Calculated properties

A (10-12) slab of hexagonal VTiB4 (P6/mmm, #191) was studied in RPBE, where its E_ads(H) from RPBE equals -0.69 eV, its ΔE_ads(OH) at the RPBE level equals -1.02 eV and its RPBE adsorption energy of H relative to that of OH equals 0.33 eV.
A (111) slab of face-centered cubic Ir was studied in RPBE, where its E_ads(H) from RPBE equals -0.31 eV, its ΔE_ads(OH) at the RPBE level equals 0.71 eV and its RPBE adsorption energy of H relative to that of OH equals -1.02 eV.
Within RPBE, a (001) slab of monoclinic SnAuHgCuTe3S (Cm, #8) (remark: relaxed again to a volume 11% larger than its try's) is found to have an E_ads(H) from RPBE of 0.34 eV.
Within RPBE, a (010) slab of orthorhombic Cr2BaO4 (Pmmn, #59) is found to have an E_ads(H) from RPBE of 0.15 eV.
Within RPBE, the (111) surface of NiRuGa2 (P4/mmm) is found to have an E_ads(H) from RPBE of -0.42 eV.
Within RPBE, the (100) surface of spinel MnFe2O4 (Fd-3m) is found to have an E_ads(H) from RPBE of -0.90 eV.
Within RPBE, the (111) surface of Dy4CrGa12 (Im-3m) is found to have an E_ads(H) from RPBE of -0.42 eV.
Within RPBE, a (013) slab of orthorhombic ZnBa2S3 (Pnma, #62) is found to have an E_ads(H) from RPBE of 1.45 eV.
The (001) surface of Hf4BN2 (C2/m) (slab: large) was studied in RPBE, where its E_ads(H) from RPBE equals -1.23 eV, its E_ads(Cl) from RPBE equals -3.10 eV and its hydrogen adsorption energy minus chlorine adsorption energy calculated with the RPBE functional equals 1.87 eV.
Within RPBE, a (021) slab of orthorhombic AlIr3Y3 (Cmcm, #63) (slab: large) is found to have an E_ads(H) from RPBE of -0.70 eV, a ΔE_ads(CO) at the RPBE level of -1.95 eV and a RPBE adsorption energy of H relative to that of CO of 1.25 eV.
A (211) slab of cubic BiInTi6 (Pm-3, #200) was studied in RPBE, where its E_ads(H) from RPBE equals -1.00 eV, its ΔE_ads(OH) at the RPBE level equals -2.163 eV and its RPBE adsorption energy of H relative to that of OH equals 1.17 eV.
A (0001) slab of rhombohedral NiCo2V (R-3m, #166) was studied in RPBE, where its E_ads(H) from RPBE equals -0.57 eV.
A (100) slab of tetragonal Cu2HoGe2 (I4/mmm, #139) (slab: large) was studied in RPBE, where its E_ads(H) from RPBE equals -0.599 eV.
A (021) slab of orthorhombic InCu3Sb2 (Cmcm, #63) was studied in RPBE (remark: relaxed again to a volume 9% larger than its try's), where its E_ads(H) from RPBE equals 0.30 eV.
Within RPBE, the (100) surface of luzonite-type In3GaAs4 (P-43m) (remark: relaxed again to a volume 9% larger than its try's) is found to have an E_ads(H) from RPBE of 0.45 eV.
A (301) slab of tetragonal Pd8Np (I4/mmm, #139) was studied in RPBE, where its E_ads(H) from RPBE equals -0.42 eV.
A (010) slab of orthorhombic AlCuNi (Cmcm, #63) was studied in RPBE, where its E_ads(H) from RPBE equals -0.40 eV.
Within RPBE, a (011) slab of orthorhombic Cu2Ni4Sr3P6 (Immm, #71) is found to have an E_ads(H) from RPBE of 0.02 eV, an E_ads(S) from RPBE of -1.009 eV and a hydrogen adsorption energy minus sulfur adsorption energy calculated with the RPBE functional of 1.03 eV.
Within RPBE, the (001) surface of TaMoN (P4/nmm) (slab: large) is found to have an E_ads(H) from RPBE of -0.28 eV, a ΔE_ads(OH) at the RPBE level of -0.868 eV and a RPBE adsorption energy of H relative to that of OH of 0.59 eV.
Within RPBE, tetragonal Rh4SrGe6 (I-42m, #121) (remark: −0.52 eV and −0.24 eV on other faces) is found to have an E_ads(H) from RPBE of 0.00 eV.
Within RPBE, the (0001) surface of MgTi3Ni4 (R-3m) is found to have an E_ads(H) from RPBE of -0.35 eV, an E_ads(N) from RPBE of -1.39 eV and a hydrogen adsorption energy minus nitrogen adsorption energy calculated with the RPBE functional of 1.03 eV.
Within RPBE, a (10-10) slab of hexagonal Zn3Cu2Ca (P6/mmm, #191) (remark: relaxed again to a volume 10% larger than its try's) is found to have an E_ads(H) from RPBE of -0.32 eV, a ΔE_ads(OH) at the RPBE level of -1.58 eV and a RPBE adsorption energy of H relative to that of OH of 1.25 eV.
A (001) slab of tetragonal Ti2SiAsTe2 (P-4m2, #115) was studied in RPBE, where its E_ads(H) from RPBE equals 0.689 eV, its ΔE_ads(CO) at the RPBE level equals -0.01 eV and its RPBE adsorption energy of H relative to that of CO equals 0.70 eV.
tetragonal Be12Ti (I4/mmm, #139) was studied in RPBE (remark: −0.67 eV and −0.56 eV on other faces), where its E_ads(H) from RPBE equals -0.83 eV.
A (100) slab of cubic In3TeS3 (I-43m, #217) was studied in RPBE, where its E_ads(H) from RPBE equals 0.48 eV, its ΔE_ads(OH) at the RPBE level equals 0.33 eV and its RPBE adsorption energy of H relative to that of OH equals 0.14 eV.
Within RPBE, the (001) surface of Sc4HfN4 (I4/m) (slab: large) is found to have an E_ads(H) from RPBE of -0.51 eV.
orthorhombic Sn2Ni3Sb (Cmcm, #63) was studied in RPBE (remark: −0.06 eV and −0.45 eV on other faces), where its E_ads(H) from RPBE equals -0.38 eV.
A (001) slab of tetragonal Al2Pd5Ce (I4/mmm, #139) was studied in RPBE, where its E_ads(H) from RPBE equals -0.65 eV, its E_ads(S) from RPBE equals -2.28 eV and its hydrogen adsorption energy minus sulfur adsorption energy calculated with the RPBE functional equals 1.63 eV.
rhombohedral Pd4La3 (R-3, #148) was studied in RPBE, where its E_ads(H) from RPBE equals -0.355 eV.
The (10-11) surface of BaRu2O6 (P-31m) (slab: large) was studied in RPBE, where its E_ads(H) from RPBE equals -0.59 eV, its ΔE_ads(CH3) at the RPBE level equals 0.61 eV and its RPBE adsorption energy of H relative to that of CH3 equals -1.20 eV.
Within RPBE, Hf4Al3 (P6/mmm) is found to have an E_ads(H) from RPBE of -0.85 eV.
Within RPBE, the (101) surface of Zr3Ge (P42/n) (slab: large) is found to have an E_ads(H) from RPBE of -1.18 eV.